Relaxed structures from a DFT study of interstitial Ru at the 30° Shockley partial in Si (Fd-3m)

They can include metastable forms and reference structures, such as a clean host or a free molecule. Learned potentials proposed many of the starting structures, and made any amorphous part.

The defect in the dipole's cell (RuSi576), relaxed in r2SCAN:
577
Lattice="20.5541 -18.8822 0.9265 19.5229 18.8822 -0.7957 0 0 15.3992" pbc="T T T"
Si 11.988 9.019 -0.331
Si 27.567 9.827 -0.262
Si 16.502 5.887 -0.154
Si 25.385 6.671 -0.176
Si 25.363 9.02 -0.182
Si 14.229 9.798 -0.21
Si 14.252 12.165 -0.206
Si 21.023 2.741 -0.05
Si 16.553 3.531 -0.088
Si 23.231 3.53 -0.076
Si 23.175 5.883 -0.126
Si 18.728 6.666 -0.124
Si 18.708 9.022 -0.138
Si 20.931 9.807 -0.131
Si 20.938 12.164 -0.099
Si 16.495 12.945 -0.108
Si 23.158 12.949 -0.126
Si 23.193 15.306 -0.057
Si 16.541 15.303 -0.022
Si 18.792 16.109 -0.001
Si 12.38 -0.409 0.141
Si 14.553 0.39 0.066
Si 21.123 0.388 0.056
Si 25.75 -2.747 0.233
Si 30.184 -3.487 0.337
Si 12.422 -2.775 0.267
Si 10.287 -6.031 0.439
Si 10.284 -3.723 0.44
Si 30.287 -5.866 0.469
Si 8.048 -6.724 0.559
Si 32.411 -2.793 0.641
Si 5.877 -2.773 0.677
Si 5.95 -0.392 0.855
Si 3.786 0.408 0.95
Si 39.532 -0.406 1.088
Si 37.336 0.415 1.142
Si 4.061 2.763 1.169
Si 6.329 3.526 1.246
Si 32.85 -0.521 1.326
Si 6.372 5.889 1.318
Si 33.106 3.649 1.424
Si 33.129 5.981 1.478
Si 8.621 6.638 1.514
Si 28.702 6.722 1.608
Si 28.688 9.06 1.633
Si 10.863 9.819 1.565
Si 9.185 -0.622 1.72
Si 10.95 2.694 1.679
Si 30.919 2.86 1.654
Si 13.137 5.878 1.675
Si 26.508 5.897 1.737
Si 15.358 9.03 1.732
Si 24.356 2.745 1.848
Si 13.174 3.515 1.759
Si 26.555 3.543 1.784
Si 19.845 5.88 1.809
Si 15.368 6.667 1.755
Si 22.062 6.664 1.8
Si 22.039 9.017 1.79
Si 17.591 9.807 1.784
Si 24.255 9.8 1.753
Si 24.254 12.149 1.78
Si 17.609 12.165 1.817
Si 19.837 12.955 1.836
Si 28.858 -0.37 1.933
Si 24.486 0.391 1.932
Si 17.683 2.744 1.859
Si 19.9 3.526 1.864
Si 19.885 15.313 1.915
Si 22.111 16.108 1.891
Si 15.599 -0.398 2.039
Si 22.279 -0.398 1.971
Si 11.247 0.369 2.038
Si 17.804 0.392 2
Si 17.969 -16.101 2.096
Si 20.194 -15.311 2.086
Si 20.179 -3.532 2.108
Si 15.726 -2.751 2.127
Si 22.396 -2.751 2.109
Si 20.242 -12.954 2.155
Si 22.471 -12.174 2.17
Si 15.824 -12.144 2.209
Si 15.823 -9.797 2.233
Si 22.486 -9.815 2.196
Si 18.04 -9.018 2.194
Si 24.718 -9.039 2.239
Si 18.016 -6.666 2.179
Si 24.707 -6.677 2.214
Si 13.57 -5.9 2.245
Si 20.234 -5.885 2.166
Si 13.527 -3.548 2.193
Si 26.894 -3.525 2.2
Si 30.95 0.591 2.245
Si 26.938 -5.89 2.286
Si 9.169 -2.881 2.331
Si 29.117 -2.704 2.26
Si 29.188 -9.865 2.393
Si 11.387 -9.058 2.352
Si 11.374 -6.721 2.375
Si 31.415 -6.688 2.434
Si 6.942 -5.955 2.504
Si 33.479 -3.645 2.492
Si 33.673 -5.959 2.649
Si 6.961 -3.617 2.551
Si 7.256 0.366 2.702
Si 36.15 -2.729 2.89
Si 2.713 -0.405 2.868
Si 0.522 0.401 2.926
Si 36.354 -0.384 3.109
Si 34.132 0.655 3.084
Ru 34.142 -1.593 3.228
Si 7.477 2.706 3.154
Si 34.212 2.952 3.342
Si 32.026 6.729 3.431
Si 9.748 3.433 3.536
Si 29.798 3.719 3.535
Si 9.753 5.824 3.474
Si 29.788 6.028 3.542
Si 11.992 9.03 3.523
Si 11.989 6.648 3.573
Si 14.231 9.82 3.643
Si 27.583 9.812 3.588
Si 14.319 2.736 3.725
Si 27.661 2.769 3.71
Si 16.496 5.883 3.696
Si 23.186 5.882 3.722
Si 18.723 6.665 3.726
Si 25.396 6.674 3.671
Si 18.708 9.022 3.712
Si 25.369 9.024 3.667
Si 20.931 9.808 3.718
Si 14.261 12.193 3.678
Si 20.945 12.166 3.749
Si 23.168 12.952 3.722
Si 27.717 0.401 3.83
Si 21.031 2.743 3.797
Si 16.545 3.526 3.763
Si 23.24 3.528 3.771
Si 16.509 12.95 3.75
Si 23.216 15.31 3.788
Si 18.96 -0.394 3.915
Si 25.539 -0.395 3.904
Si 14.44 0.387 3.947
Si 21.165 0.39 3.893
Si 16.611 15.304 3.868
Si 18.83 16.111 3.878
Si 21.273 -16.112 4.006
Si 23.516 -15.32 4.028
Si 19.057 -2.747 4.022
Si 12.226 -0.427 4.048
Si 16.935 -15.271 4.06
Si 23.574 -12.961 4.098
Si 16.931 -12.921 4.12
Si 19.151 -12.151 4.091
Si 19.151 -9.798 4.117
Si 21.375 -9.023 4.118
Si 21.353 -6.668 4.1
Si 16.903 -5.887 4.105
Si 23.579 -5.893 4.124
Si 16.849 -3.535 4.051
Si 23.526 -3.537 4.056
Si 12.414 -2.772 4.124
Si 25.747 -2.743 4.09
Si 25.817 -12.189 4.16
Si 25.841 -9.822 4.178
Si 14.713 -9.021 4.168
Si 14.693 -6.673 4.158
Si 28.089 -6.666 4.237
Si 30.364 -3.471 4.229
Si 12.507 -9.823 4.25
Si 28.081 -9.045 4.291
Si 10.243 -5.91 4.297
Si 30.328 -5.855 4.332
Si 10.224 -3.55 4.304
Si 8.045 -6.724 4.411
Si 5.919 -2.791 4.519
Si 6.131 -0.429 4.641
Si 32.616 -2.693 4.732
Si 30.974 0.629 4.697
Si 3.923 0.392 4.753
Si 39.506 -0.402 4.981
Si 4.083 2.756 5.008
Si 33.004 -0.405 5.108
Si 37.324 0.44 5.069
Si 6.346 3.52 5.079
Si 6.385 5.888 5.159
Si 33.12 3.661 5.315
Si 33.138 5.991 5.345
Si 30.932 2.874 5.37
Si 8.631 6.645 5.36
Si 10.875 9.84 5.421
Si 10.923 2.68 5.544
Si 13.128 5.868 5.528
Si 28.7 6.722 5.508
Si 28.688 9.06 5.508
Si 13.159 3.501 5.613
Si 26.549 3.546 5.634
Si 26.503 5.899 5.594
Si 15.362 6.661 5.604
Si 22.064 6.664 5.645
Si 15.356 9.024 5.579
Si 22.039 9.016 5.638
Si 17.592 9.8 5.637
Si 24.254 9.798 5.602
Si 24.25 12.146 5.635
Si 29.017 -0.351 5.679
Si 17.687 2.745 5.704
Si 24.35 2.746 5.705
Si 19.903 3.528 5.71
Si 19.847 5.882 5.656
Si 17.615 12.158 5.67
Si 19.845 12.953 5.685
Si 22.144 16.108 5.744
Si 15.633 -0.399 5.843
Si 22.254 -0.399 5.848
Si 17.83 0.394 5.819
Si 24.452 0.393 5.823
Si 19.924 15.311 5.774
Si 17.969 -16.083 5.989
Si 20.196 -15.3 5.95
Si 20.243 -12.945 6.012
Si 22.472 -12.164 6.024
Si 22.491 -9.806 6.047
Si 18.042 -9.015 6.047
Si 18.015 -6.664 6.034
Si 20.232 -5.885 6.019
Si 13.533 -3.552 6.041
Si 20.176 -3.532 5.96
Si 26.934 -3.506 6.038
Si 15.73 -2.751 5.967
Si 22.393 -2.751 5.961
Si 11.089 0.349 5.988
Si 15.832 -12.136 6.063
Si 15.825 -9.791 6.086
Si 24.724 -9.028 6.091
Si 24.718 -6.665 6.063
Si 13.575 -5.904 6.087
Si 26.954 -5.875 6.133
Si 29.183 -2.689 6.095
Si 29.201 -9.855 6.243
Si 11.386 -9.06 6.18
Si 11.377 -6.725 6.176
Si 31.448 -6.66 6.303
Si 9.143 -2.872 6.31
Si 6.936 -5.958 6.359
Si 6.943 -3.621 6.431
Si 33.695 -5.906 6.523
Si 33.743 -3.544 6.611
Si 36 -2.758 6.683
Si 2.787 -0.405 6.671
Si 0.597 0.402 6.741
Si 7.089 0.394 6.656
Si 9.141 -0.619 6.965
Si 36.161 -0.394 6.951
Si 7.447 2.724 7.023
Si 33.96 0.44 7.084
Si 34.17 2.799 7.198
Si 9.746 5.829 7.327
Si 32.026 6.736 7.292
Si 9.732 3.441 7.391
Si 29.857 3.548 7.381
Si 29.832 5.91 7.39
Si 11.985 6.647 7.423
Si 11.994 9.026 7.372
Si 27.568 9.826 7.438
Si 16.503 5.886 7.543
Si 25.385 6.671 7.523
Si 25.363 9.02 7.517
Si 14.236 9.803 7.495
Si 14.264 12.168 7.517
Si 27.863 0.415 7.619
Si 14.333 2.736 7.571
Si 21.022 2.742 7.648
Si 27.667 2.763 7.551
Si 16.553 3.53 7.61
Si 23.23 3.531 7.622
Si 23.175 5.884 7.573
Si 18.728 6.665 7.576
Si 18.709 9.02 7.565
Si 20.933 9.805 7.569
Si 20.941 12.161 7.603
Si 23.161 12.948 7.576
Si 16.502 12.956 7.589
Si 25.646 -0.394 7.72
Si 16.56 15.318 7.668
Si 23.205 15.304 7.653
Si 18.806 16.108 7.698
Si 12.38 -0.409 7.84
Si 18.917 -0.395 7.775
Si 14.553 0.39 7.765
Si 21.122 0.389 7.752
Si 21.295 -16.111 7.853
Si 16.867 -15.292 7.924
Si 23.534 -15.32 7.869
Si 23.584 -12.961 7.943
Si 19.136 -12.163 7.945
Si 21.356 -6.669 7.948
Si 16.838 -3.533 7.901
Si 23.538 -3.533 7.898
Si 19.045 -2.748 7.871
Si 25.768 -2.744 7.929
Si 16.912 -12.939 7.979
Si 25.826 -12.192 8.005
Si 19.148 -9.807 7.968
Si 25.846 -9.822 8.026
Si 14.707 -9.024 8.022
Si 21.372 -9.026 7.969
Si 14.682 -6.675 8.012
Si 16.892 -5.886 7.957
Si 23.583 -5.89 7.971
Si 12.422 -2.776 7.966
Si 12.491 -9.803 8.105
Si 28.084 -9.04 8.14
Si 28.09 -6.659 8.088
Si 10.287 -6.032 8.14
Si 10.284 -3.724 8.14
Si 30.338 -3.444 8.115
Si 30.326 -5.835 8.186
Si 8.048 -6.725 8.26
Si 5.885 -2.773 8.383
Si 32.607 -2.721 8.523
Si 5.955 -0.392 8.557
Si 3.792 0.41 8.654
Si 39.554 -0.406 8.782
Si 37.362 0.398 8.839
Si 4.066 2.765 8.87
Si 6.333 3.53 8.946
Si 32.83 -0.384 9.003
Si 6.377 5.894 9.018
Si 33.117 3.618 9.157
Si 33.134 5.956 9.193
Si 8.626 6.646 9.213
Si 28.702 6.719 9.312
Si 28.688 9.058 9.335
Si 10.875 9.837 9.268
Si 9.187 -0.623 9.421
Si 10.95 2.693 9.378
Si 30.911 2.873 9.354
Si 13.138 5.876 9.374
Si 26.507 5.897 9.435
Si 15.362 9.018 9.429
Si 24.353 2.746 9.545
Si 13.175 3.514 9.458
Si 26.552 3.543 9.481
Si 19.846 5.879 9.509
Si 15.371 6.66 9.453
Si 22.063 6.664 9.5
Si 22.039 9.016 9.491
Si 17.59 9.809 9.484
Si 24.255 9.799 9.453
Si 24.255 12.148 9.482
Si 17.606 12.17 9.517
Si 19.836 12.953 9.536
Si 28.835 -0.376 9.633
Si 24.481 0.392 9.626
Si 17.683 2.744 9.558
Si 19.901 3.525 9.564
Si 19.884 15.311 9.617
Si 22.111 16.107 9.595
Si 15.599 -0.398 9.739
Si 22.275 -0.398 9.667
Si 11.248 0.368 9.737
Si 17.805 0.393 9.699
Si 17.967 -16.113 9.812
Si 20.192 -15.316 9.79
Si 20.174 -3.533 9.802
Si 15.725 -2.751 9.826
Si 22.389 -2.751 9.798
Si 20.24 -12.959 9.858
Si 22.47 -12.177 9.87
Si 15.821 -12.146 9.918
Si 15.821 -9.799 9.937
Si 22.486 -9.817 9.895
Si 18.037 -9.02 9.895
Si 24.718 -9.04 9.938
Si 18.014 -6.668 9.879
Si 24.706 -6.678 9.912
Si 13.569 -5.9 9.945
Si 20.231 -5.887 9.864
Si 13.527 -3.548 9.893
Si 26.9 -3.527 9.897
Si 26.937 -5.891 9.984
Si 9.173 -2.881 10.033
Si 29.125 -2.706 9.967
Si 30.896 0.612 9.965
Si 29.2 -9.853 10.093
Si 11.386 -9.057 10.059
Si 11.374 -6.72 10.078
Si 31.45 -6.663 10.146
Si 6.943 -5.956 10.205
Si 6.967 -3.618 10.256
Si 33.699 -5.909 10.352
Si 33.746 -3.543 10.423
Si 7.258 0.365 10.405
Si 36.014 -2.775 10.53
Si 2.715 -0.406 10.569
Si 0.525 0.399 10.627
Si 36.29 -0.42 10.757
Si 34.124 0.376 10.855
Si 7.478 2.705 10.853
Si 34.2 2.76 11.027
Si 32.028 6.719 11.137
Si 9.748 3.431 11.235
Si 29.795 3.715 11.245
Si 9.752 5.821 11.172
Si 29.789 6.024 11.247
Si 11.992 9.022 11.221
Si 11.988 6.643 11.271
Si 14.232 9.798 11.338
Si 27.582 9.811 11.289
Si 14.32 2.735 11.424
Si 27.654 2.771 11.408
Si 16.498 5.88 11.396
Si 23.185 5.882 11.422
Si 18.723 6.664 11.425
Si 25.396 6.673 11.371
Si 18.707 9.021 11.41
Si 25.369 9.023 11.367
Si 20.931 9.808 11.418
Si 14.255 12.162 11.357
Si 16.491 12.952 11.446
Si 23.166 12.951 11.423
Si 27.692 0.405 11.524
Si 21.031 2.742 11.497
Si 16.546 3.524 11.464
Si 23.24 3.528 11.471
Si 20.942 12.166 11.45
Si 16.534 15.314 11.54
Si 23.215 15.309 11.489
Si 18.96 -0.394 11.614
Si 25.52 -0.397 11.6
Si 14.441 0.387 11.646
Si 21.165 0.389 11.592
Si 18.779 16.105 11.556
Si 21.274 -16.115 11.707
Si 23.516 -15.322 11.728
Si 16.849 -3.536 11.75
Si 23.505 -3.543 11.744
Si 19.057 -2.747 11.72
Si 12.228 -0.426 11.747
Si 16.882 -15.314 11.759
Si 16.916 -12.956 11.82
Si 23.574 -12.963 11.798
Si 19.135 -12.17 11.791
Si 19.143 -9.814 11.816
Si 21.366 -9.033 11.816
Si 21.345 -6.677 11.797
Si 16.902 -5.887 11.805
Si 23.569 -5.899 11.819
Si 12.417 -2.771 11.825
Si 25.716 -2.748 11.77
Si 25.816 -12.19 11.859
Si 25.84 -9.823 11.877
Si 14.711 -9.021 11.87
Si 14.692 -6.673 11.858
Si 28.084 -6.666 11.935
Si 12.508 -9.83 11.952
Si 28.08 -9.045 11.989
Si 10.243 -5.908 11.997
Si 30.321 -5.847 12.026
Si 10.226 -3.548 12.005
Si 30.331 -3.459 11.952
Si 8.046 -6.724 12.112
Si 5.918 -2.792 12.22
Si 32.618 -2.737 12.324
Si 6.129 -0.43 12.343
Si 30.935 0.601 12.419
Si 3.919 0.39 12.455
Si 32.984 -0.415 12.749
Si 39.488 -0.408 12.672
Si 37.294 0.391 12.745
Si 4.082 2.754 12.708
Si 6.345 3.517 12.778
Si 6.382 5.884 12.858
Si 33.136 3.602 12.977
Si 33.141 5.945 13.035
Si 30.933 2.856 13.075
Si 8.628 6.639 13.058
Si 10.869 9.829 13.116
Si 10.922 2.679 13.243
Si 13.127 5.865 13.227
Si 28.699 6.721 13.21
Si 28.688 9.059 13.209
Si 13.159 3.498 13.312
Si 26.547 3.547 13.336
Si 26.502 5.899 13.294
Si 15.362 6.655 13.305
Si 22.064 6.663 13.345
Si 15.357 9.017 13.277
Si 22.038 9.016 13.338
Si 17.59 9.801 13.332
Si 24.254 9.797 13.302
Si 24.249 12.146 13.334
Si 28.972 -0.356 13.376
Si 17.688 2.745 13.405
Si 24.349 2.745 13.406
Si 19.904 3.527 13.411
Si 19.848 5.881 13.356
Si 17.607 12.16 13.364
Si 19.836 12.954 13.384
Si 22.121 16.108 13.433
Si 15.635 -0.398 13.544
Si 22.251 -0.401 13.549
Si 17.831 0.393 13.52
Si 24.448 0.392 13.526
Si 19.89 15.313 13.458
Si 20.178 -15.32 13.646
Si 17.95 -16.119 13.67
Si 20.232 -12.962 13.709
Si 22.462 -12.176 13.722
Si 22.481 -9.817 13.745
Si 18.037 -9.022 13.746
Si 18.013 -6.669 13.733
Si 20.229 -5.889 13.718
Si 13.535 -3.551 13.742
Si 20.173 -3.535 13.659
Si 26.864 -3.523 13.72
Si 15.733 -2.751 13.668
Si 22.388 -2.753 13.659
Si 11.089 0.349 13.687
Si 15.824 -12.149 13.756
Si 15.821 -9.801 13.783
Si 24.713 -9.04 13.788
Si 24.702 -6.678 13.759
Si 13.575 -5.902 13.787
Si 26.932 -5.89 13.826
Si 29.075 -2.699 13.757
Si 29.195 -9.862 13.94
Si 11.385 -9.058 13.876
Si 11.378 -6.723 13.875
Si 31.431 -6.673 13.992
Si 9.143 -2.871 14.01
Si 6.935 -5.958 14.059
Si 6.943 -3.621 14.131
Si 33.68 -5.928 14.191
Si 33.714 -3.571 14.237
Si 35.969 -2.767 14.401
Si 2.771 -0.406 14.369
Si 0.575 0.395 14.44
Si 7.089 0.393 14.356
Si 9.141 -0.619 14.664
Si 36.135 -0.403 14.654
Si 7.446 2.723 14.723
Si 33.919 0.379 14.792
Si 34.154 2.755 14.891
Si 9.743 5.825 15.026
Si 32.026 6.734 14.969
Si 9.731 3.439 15.091
Si 29.861 3.542 15.083
Si 29.834 5.905 15.089
Si 11.983 6.642 15.122
Si 27.859 0.419 15.329
Si 14.333 2.736 15.271
Si 27.668 2.765 15.253
Si 25.643 -0.395 15.424
Si 21.287 -16.118 15.548
Si 18.918 -0.396 15.477
Si 16.85 -15.315 15.608
Si 23.527 -15.327 15.567
Si 23.577 -12.968 15.641
Si 19.128 -12.172 15.641
Si 21.352 -6.673 15.648
Si 16.841 -3.533 15.602
Si 23.526 -3.535 15.601
Si 19.049 -2.748 15.574
Si 16.904 -12.956 15.667
Si 25.818 -12.202 15.703
Si 19.143 -9.814 15.666
Si 25.833 -9.835 15.723
Si 14.707 -9.025 15.718
Si 21.368 -9.031 15.667
Si 14.682 -6.676 15.71
Si 16.893 -5.886 15.656
Si 23.578 -5.893 15.671
Si 12.491 -9.805 15.795
Si 28.069 -9.06 15.837
Si 28.06 -6.684 15.782
